[LAK] tetrairon nitride (Pm3̄m, No. 221), no spin: computed band gap = 0.0 eV
[WC] Ca3 In1 (Fm3̄m, No. 225), +2% biaxial strain in the (001) plane, other dimensions held: computed band gap = 0.0 eV
[GW (G0W0 from PBE)] Al1 Cu2 In1 O4 (P3̄m1, No. 164): computed band gap = 1.8 eV
[PBE] Co3 Ir1 Ru2 Ta2 (C2/m, No. 12), +0.75% biaxial strain in the (001) plane: computed band gap = 0.0 eV
[PBE] Ge3 Si3 Sn4 (Imm2, No. 44), -0.75% uniaxial strain along [001]: computed band gap = 0.0 eV
[HSE06] cubic SrTiO3 (Pm-3m), -0.75% biaxial strain in the (001) plane: computed band gap = 3.3 eV [experiment: unstrained SrTiO3 (perovskite, Pm-3m): band gap = 3.25 eV (indirect)]
[PBE0] C1 Si5 Sn2 (Cmm2, No. 35), -1% uniaxial strain along [100]: computed band gap = 0.0 eV
[r2SCAN] Cd3 S4 Zn1 (P4̄3m, No. 215), at 4.5 GPa: computed band gap = 1.9 eV